Simulation summary

gaseous GaCl(OMe) (name: chloro(methoxo)gallium) was studied in ωB97M-V//ωB97X-D3(BJ), where its contribution of gallium 4s atomic orbitals to the molecular orbital that loses an electron on vertical ionization equals 39 %, its contribution of oxygen 2p atomic orbitals to the molecular orbital that loses an electron on vertical ionization equals 18 %, its contribution of chlorine 3p atomic orbitals to the molecular orbital that loses an electron on vertical ionization equals 18 %, its contribution of gallium 4p atomic orbitals to the molecular orbital that loses an electron on vertical ionization equals 16 %, its ionized-orbital character not attributable to occupied free-atom shells (vertical ionization) equals 6 % and its √⟨r²⟩ of the orbital emptied upon vertical ionization equals 1.9 Å.
Within ωB97M-V//ωB97X-D3(BJ), gaseous Ga(OAc) (name: (acetato)gallium) is found to have a contribution of gallium 4s atomic orbitals to the molecular orbital that loses an electron on vertical ionization of 44 %, a contribution of oxygen 2p atomic orbitals to the molecular orbital that loses an electron on vertical ionization of 34 %, a contribution of gallium 4p atomic orbitals to the molecular orbital that loses an electron on vertical ionization of 12 %, a contribution of carbon 2p atomic orbitals to the molecular orbital that loses an electron on vertical ionization of 5 % and a √⟨r²⟩ of the orbital emptied upon vertical ionization of 2.0 Å.
gaseous Ga(NCO) (name: (isocyanato)gallium) was studied in ωB97M-V//ωB97X-D3(BJ), where its contribution of gallium 4s atomic orbitals to the molecular orbital that loses an electron on vertical ionization equals 66 %, its contribution of gallium 4p atomic orbitals to the molecular orbital that loses an electron on vertical ionization equals 14 %, its contribution of nitrogen 2p atomic orbitals to the molecular orbital that loses an electron on vertical ionization equals 8 %, its contribution of nitrogen 2s atomic orbitals to the molecular orbital that loses an electron on vertical ionization equals 7 % and its √⟨r²⟩ of the orbital emptied upon vertical ionization equals 1.5 Å.